First-principles data

B3LYP-D3(BJ) saddle energies with OrbMol vibrations in transition-state theory and a hole-coating simulation gives trichloro(dimethylamino)germane at 450 °C a log₁₀ of the exposure needed for conformal coating of the hole (Pa·s) of 4.05 and a log10 of the fractional coverage θ on the less reactive surface of -0.06.